r²SCAN run on non-crystalline InGaZnO4, O atom (bonded to 3 In and 1 Zn; 3.55 Å from the defect) at interstitial H (charge -1; as H on metal; nearest metals In at 1.8 Å, In at 1.9 Å, Ga at 3.1 Å, Ga at 3.2 Å and Zn at 3.4 Å) (remark: such values missed their lab check; a learned potential made the glass; usually not the lowest form at this charge; includes a lasting rearrangement of the glass) finished: C_Q (e²qQ/h) of ¹⁷O = -2.11 MHz, EFG tensor asymmetry = 0.05
r2SCAN+rVV10 with PBEsol's Born charges and ε∞ run on anatase TiO2:Te (1 Te_Ti per 16 f.u.), stress-free, space group C2, the ideal anatase cell's axes a ≤ b, single domain at 0 K and fixed strain (remark: this method missed its lab check; functionals give different space groups; the gap is narrow, which makes responses unsure) finished: secant permittivity along b between ±1 MV/cm = 76.7, ΔPb at 1 MV/cm (stiffer polarity) = 6.68 μC cm⁻², energy storage density at 1 MV/cm along b, in the stiffer direction = 3.31 J/cm³, P(1 MV/cm) − P(0) along the softer sense of b = 6.73 μC cm⁻², charged energy density for a b-axis field of 1 MV/cm with the dielectrically softer polarity = 3.37 J/cm³
HSE06 ΔSCF on r2SCAN geometries run on beta-Si3N4 (space group P63/m), O at the N position adjacent to C at the N position, charge 0, on the N site with 3 Si at 1.73 to 1.74 Å and the N site with 3 Si at 1.73 Å, atom: Si with 1 C at 1.71 Å, 2 N at 1.73 Å and 1 O at 1.86 Å, 1.7 Å from the defect (remark: such values missed their lab check; the frozen core may make Si's shifts 10 to 20% too large) finished: Si 2p core-level binding energy shift from the defect-free crystal = -0.26 eV
ωB97M-V/C-PCM//B3LYP-D4 run on H3PO4-assisted hydrolysis of the Si–Si bond in the silicon cluster model Si(SiH3)F2-SiH3 in aqueous solution, 3 extra explicit H2O, [etchant] = 1 M, associative pathway (remark: this method missed its lab check; the change with temperature is unreliable) finished: log10 k (Eyring, per bond, k in s⁻¹, 80 °C, 1 M etchant) = -2.0, log10 k (Eyring, per bond, k in s⁻¹, 160 °C, 1 M etchant) = -1.0
r²SCAN run on a-InGaZnO (In:Ga:Zn = 4:1:1), O atom (bonded to 2 In and 1 Ga; 2.28 Å from the defect) at an O vacancy (charge +2; the missing O was bonded to 2 In, 1 Ga and 1 Zn; nearest metals Ga at 2.3 Å, In at 2.3 Å, In at 2.5 Å, Zn at 2.7 Å and In at 3.6 Å) (remark: not checked against measurements; a learned potential made the glass; includes a lasting rearrangement of the glass; without the cell's charged background, about 0.2 eV higher per unit of positive charge; with the core hole its sign may differ) finished: O 1s binding energy shift in the initial-state approximation, relative to the O mean in the pristine film = 0.47 eV, initial-state O 1s core-level shift (CLS) from the same atom's binding energy in the pristine structure = 0.40 eV
LC-ωPBE-D3(BJ)/SMD//B3LYP-D4 run on aqueous cleavage of the Si-O bond of SiF3-OB(OH)3⁻ (a cluster model of borosilicate glass) by water, microsolvated by 3 additional waters, in pure water, associative channel (remark: this method missed its lab check) finished: Gibbs free energy of the reactant complex relative to the separated reactants at 25 °C = 12.4 kJ mol⁻¹, first transition-state free energy referenced to the reactants at infinite separation (silicon–oxygen bond formation, 25 °C) = 30.7 kJ mol⁻¹, Gibbs free energy at 25 °C of adduct intermediate Int1 referenced to the infinitely separated reactants = 19.9 kJ mol⁻¹, ΔG(IM2) relative to isolated reactants (adduct, T = 25 °C) = -2.3 kJ mol⁻¹, Gibbs free energy change at 25 °C from the isolated reactants to the third transition state (transfer of hydrogen) = 17.0 kJ mol⁻¹, G(INT3, adduct) − G(separated reactants) at 25 °C = 5.9 kJ mol⁻¹
HSE run on AlB2-type ScB2, r2SCAN-relaxed structure finished: ⟨vF⟩ = 7.81 ×10⁵ m/s
r2SCAN+rVV10 run on Al(110) surface carrying 13.3 adsorbed iodine atoms per nm², with no termination before adsorption, cell area 0.90 nm² (remark: a rebuilt layer, which a real surface needn't reach) finished: back bonds broken per computational cell = 34